We ran HSE06 on La2Cl3I3 (space group P-6) and found that its average electron effective mass is 0.85 m_0.
When CdAlInS4 (space group I-4) is calculated with TPSS, the average electron effective mass is 0.29 m_0.
When MgLa2SiO6 (space group R-3) is calculated with r2SCAN+D3(BJ)-ATM, the average electron effective mass is 0.87 m_0.
We ran PBEsol on Cu2ZnSiSSe3 (space group Cm) and found that its average electron effective mass is 0.10 m_0.
We ran PBEsol on CdIn2SiO6 (space group R3) and found that its average electron effective mass is 0.20 m_0.
We ran r2SCAN on Sr2ScBiO6 (space group I4/m) and found that its average electron effective mass is 0.54 m_0.
We ran r2SCAN on Ba2Y2O5 (space group C2/m) and found that its average electron effective mass is 0.71 m_0.
When B2Al4P3As3 (space group P3m1) is calculated with r2SCAN, the average electron effective mass is 0.19 m_0.
We ran PBEsol on CsMgZn3As3 (space group Pmm2) (remark: doubtful: the gap is so narrow that the bands may be inverted) and found that its average electron effective mass is 0.19 m_0.
We ran r2SCAN+D3(BJ) on TeAsCl (space group P63mc) and found that its average electron effective mass is 0.21 m_0.
When SnSi4C5 (space group I-4) is calculated with PBEsol (remark: doubtful), the average electron effective mass is 0.31 m_0.
We ran optPBE-vdW on Be3HgS2Se2 (space group Fmm2) and found that its average electron effective mass is 0.25 m_0.
When Ca5Sb2OTe (space group P4/mmm) is calculated with r2SCAN+rVV10, the average electron effective mass is 0.25 m_0.
We ran r2SCAN on YInGaAlSb4 (space group Pm) and found that its average electron effective mass is 0.11 m_0.
We ran LDA on KRbLaYS4 (space group P2/m) (remark: doubtful) and found that its average electron effective mass is 0.55 m_0.
When K3NaH2O2Cl2 (space group Pm) is calculated with LDA, the average electron effective mass is 0.43 m_0.
When Mg2Hg2TeSe3 (space group Fmm2) is calculated with PBEsol, the average electron effective mass is 0.07 m_0.
When Ba4SbI2Cl3 (space group Cm) is calculated with PBEsol, the average electron effective mass is 0.46 m_0.
We ran rVV10 on VNbO5 (space group P4/nmm) (remark: doubtful) and found that its average electron effective mass is 1.59 m_0.
When Sn5SSe2Te2 (space group I4mm) is calculated with r2SCAN (remark: doubtful: the gap is so narrow that the bands may be inverted), the average electron effective mass is 0.17 m_0.
We ran mTASK on MgB2C2 (space group I4/mcm) and found that its average electron effective mass is 0.32 m_0.
We ran r2SCAN+rVV10 on Mg3ZnGe2O8 (space group P-3m1) and found that its average electron effective mass is 0.35 m_0.
We ran r2SCAN+D4 on Na5H4Cl (space group Immm) and found that its average electron effective mass is 0.57 m_0.
When Ca4MgTe3S2 (space group Imm2) is calculated with PBEsol, the average electron effective mass is 0.44 m_0.
We ran LDA on Rb4SeTe (space group R-3m) and found that its average electron effective mass is 0.29 m_0.
We ran r2SCAN on ScAlTa2O8 (space group Imm2) and found that its average electron effective mass is 0.96 m_0.
When NaAgF2 (space group P63/mmc) is calculated with PBEsol, the average electron effective mass is 0.53 m_0.
We ran r2SCAN on Ca2LaNbO6 (space group R-3) and found that its average electron effective mass is 1.05 m_0.
We ran LDA+SOC on NaLiLaScTe4 (space group P2/m) (remark: doubtful) and found that its average electron effective mass is 0.53 m_0.
When LiAgZnBr4 (space group I-4) is calculated with r2SCAN, the average electron effective mass is 0.35 m_0.
When CdScInO4 (space group Imma) is calculated with r2SCAN, the average electron effective mass is 0.29 m_0.
We ran LDA on BaCaAsBr (space group R-3m) and found that its average electron effective mass is 0.65 m_0.